Calculated properties

Q: What does DFT (r2SCAN) give for a Zn atom (bonded to 4 O; 1.98 Å from the defect) at an O vacancy (charge +2; the missing O was bonded to 4 Zn; nearest metals Zn at 2.0 Å, Zn at 2.4 Å, Zn at 2.4 Å, Zn at 2.5 Å and Zn at 3.2 Å) in amorphous In-Zn oxide (In:Zn = 1:5) (remark: not checked against measurements; a learned potential made the glass; includes a lasting rearrangement of the glass; without the cell's charged background, about 0.2 eV higher per unit of positive charge; with the core hole its sign may differ)?
A: The Zn 1s XPS binding energy shift (initial-state approximation) referenced to the mean of all Zn sites in the defect-free film is 0.25 eV and the initial-state zinc 1s core-electron binding energy minus that of the same atom without the defect is 0.34 eV.

Q: What does rev-vdW-DF2//r2SCAN+rVV10 give for the reaction O-H* + MoO2Cl2 → O-MoO2Cl* + HCl at a full inhibitor layer of 1,3-diisopropylimidazol-2-ylidene (bound by IiPr → IiPr*; 0.9 per nm²) on amorphous Al2O3 with 7.2 OH per 100 Å² of surface (supercell area of 1.11 nm²) (remark: not checked against measurements; one patch of a glass that a learned potential made; the slab has a lower form)?
A: The TS energy relative to separated reactants is -0.88 eV, the Ea from the adsorbed state is 0.69 eV, the adsorbed-product state energy with respect to the isolated reactants is -1.60 eV and the reaction energy from the separated reactants to the separated products is -0.95 eV.

Q: What does optB88-vdW//r2SCAN+rVV10 give for the reaction Hf(NMe2)4 → Hf(NMe2)3* + NMe2* (Hf(NMe2)4 = tetrakis(dimethylamido)hafnium) at a full inhibitor layer of HCOOH (bound by HCOOH → CHO2* + ½ H2; 7.6 per nm²) on bare ruthenium(0001) (supercell area of 1.57 nm²) (remark: not checked against measurements; from a constrained structure, not a true saddle; the inhibitors move aside, over an unknown barrier)?
A: The TS energy relative to separated reactants is 3.99 eV, the Ea from the adsorbed state is 5.11 eV and the change in transition-state energy on inhibition, inhibited minus uninhibited, most favourable site on each surface is 6.56 eV.

Q: What does DFT (r2SCAN) give for interstitial F in ferroelectric LiTaO3 [R3c]?
A: The Bader charge of the F atom in charge state -1 is -0.79 e.

Task: estimate the DFT (r2SCAN) result for an O atom (bonded to 3 Ga; 1.99 Å from the defect) at interstitial H (charge +1; as a hydroxyl; nearest metals Ga at 2.4 Å, Ga at 2.6 Å, In at 2.7 Å, Ga at 2.9 Å and Ga at 3.6 Å) in a-In-Ga-O (cation ratio In:Ga = 1:5) (remark: such values missed their lab check; a learned potential made the glass).
Answer: ¹⁷O QCC (C_Q) -3.45 MHz and quadrupolar asymmetry 0.75

Q: What does optB88-vdW//rev-vdW-DF2 give for the reaction AlH(CH3)2Br* → AlH(CH3)Br* + CH3* on Al/Sc-terminated Al3Sc(111) (remark: this method puts whole depositions too far uphill)?
A: The reaction energy relative to isolated adsorbed species, without coadsorbate interactions is 0.07 eV.

Task: estimate the hybrid DFT (HSE06) result for CsCl-type MgRh (remark: not checked against measurements).
Answer: G/A (ballistic) across (001) 0.945 ×10¹⁵ S/m², G/A (ballistic) across (110) 0.948 ×10¹⁵ S/m², G/A (ballistic) across (111) 0.981 ×10¹⁵ S/m² and direction-averaged specific Sharvin conductance 0.955 ×10¹⁵ S/m²

Q: What does ωB97M-V//ωB97X-D3(BJ) give for gaseous MoCl4(NMe2) (name: tetrachloro(dimethylamido)molybdenum)?
A: The E(cation, optimized) − E(cation, neutral geometry) is -0.28 eV and the energy change of the anion on relaxation from the neutral geometry is -0.29 eV.

Q: What does r2SCAN-D4//ωB97X-D3(BJ) give for the gas-phase ligand exchange Ru(MeCp)2 + AlH3 → RuH(MeCp) + AlH2(MeCp) (remark: not checked against measurements)?
A: The enthalpy change at 298 K from the separated reactants to the singlet activated complex of step 1 of 2 is 54.0 kJ/mol.

Q: What does DFT (r2SCAN) give for Sc-doped wurtzite GaN with Sc on 4.17% of cation sites (0 GPa, Ga46Sc2N48 quasirandom supercell, single configuration, one polar domain) (remark: not checked against measurements)?
A: The stiffness matrix element C11 is 349 GPa, the stiffness matrix element C12 is 133 GPa, the stiffness matrix element C13 is 100 GPa, the stiffness matrix element C33 is 375 GPa and the stiffness matrix element C44 is 94 GPa.

Q: What does hybrid DFT (HSE06) give for the vacancy–tin complex (V(O)–Sn(Si)) in quartz (silica) [P3221] (total magnetic moment 1 μB for q = -1 and 0 μB for q = -2) (remark: the same atoms are lower as another defect; such values missed their lab check)?
A: The PL band width W(0 K) for hole capture by the -2 state is 0.58 eV.

Task: estimate the DFT (PBEsol) result for LaRe2Si2 [Imma] (r2SCAN structure, axes a < b < c).
Answer: ρ₀λ product along a (constant mean free path approximation) 21.9 ×10⁻¹⁶ Ω m², b-axis ρ₀λ figure of merit in the constant-mean-free-path approximation 26.9 ×10⁻¹⁶ Ω m², product of bulk resistivity and electron mean free path for current along c, with constant mean free path 99.2 ×10⁻¹⁶ Ω m² and ρλ product (constant mean free path, from the direction-averaged conductivity) 32.3 ×10⁻¹⁶ Ω m²

Task: estimate the hybrid DFT (HSE06) result for carbon substituting for aluminum in wurtzite aluminum nitride (charge -2, spin 1/2, about Cs symmetry, nucleus: N with 1 C at 1.53 Å and 3 Al at 1.88 to 1.95 Å, 1.53 Å from the atom with the most spin, mean of 2 alike) (remark: this charge is never the stable one).
Answer: ¹⁴N A-tensor eigenvalue of smallest magnitude -1.79 MHz, principal component of A(¹⁴N) with the second-largest magnitude -2.91 MHz, largest-magnitude principal component of the nitrogen-14 hyperfine interaction 7.38 MHz and core spin-polarisation contribution to the ¹⁴N Fermi contact term -2.27 MHz

Q: What does ωB97M-V//ωB97X-D3(BJ) give for the loss of H⁻ from TeH(SiH3) on gas-phase electron attachment to leave neutral Te(SiH3) (remark: not checked against measurements)?
A: The thermochemical threshold at 0 K is 1.92 eV.

Q: What does r2SCAN+rVV10 give for charge-compensated Gd/Ti co-doped polar orthorhombic Hf0.5Zr0.5O2 (Pca2_1) with Gd on 12.5% and Ti on 6.25% of cation sites and vacancies on 3.12% of O sites (cell and ions relaxed to zero stress, single Hf13Zr13Gd4Ti2O62 SQS cell) (remark: the polar phase is strongly distorted)?
A: The volume per cation site is 33.99 Å³ and the mean polar displacement of the anions from their fluorite sites is 0.215 Å.

Task: estimate the scalar-relativistic PBE0 result for an isolated neutral Cu–Ru atom pair (lowest state found, head-on (180° c.m. scattering), c.m. energies) (remark: not checked against measurements).
Answer: distance of closest approach at 1000 eV 0.607 Å and distance of closest approach at 3000 eV 0.4336 Å